Calculated properties

PET-MAD-S 1.6 (machine-learned potential) gives an isolated sheet of Sn2GeTe3Se3 an energy of mixing from Sn2GeSe6 and Sn2GeTe6 as such sheets of 29.62 meV/atom.
PET-MAD-S 1.6 (machine-learned potential) gives a sheet of Sn2GeTe5Se an energy of mixing from Sn2GeSe6 and Sn2GeTe6 as such sheets of 17.80 meV/atom.